Computed values

Formula, System, Functional, Remark, Zero-point energy correction to the pre-reaction complex energy (relative to the free gas and the empty glass) [eV], "Zero-point energy (ZPE) contribution to the transition state energy, referenced to the isolated molecule and the empty glass [eV]", ZPE correction to the reaction energy (from the gas-phase molecule and pristine glass) [eV]
a-SiO_x with x = 1.75 (simulation cell: Si40O70), "reaction Si-O + H2O → Si-OH + H-O of one molecule with one Si-O bond, at one 1.62 Å bond picked as typical, with the attacked Si bonded to 4 O, and the leaving O to 2 Si at an angle of 127° to the bond", r2SCAN+rVV10, the glass is a bond-switching model, 0.06, 0.00, 0.10